r2SCAN predicts that Al4C6Zr3(0001) (R-3m, no. 166) (outermost layer Al, subsurface C) has a half the trace of the surface stress tensor (tensile positive) of 2.5 N/m.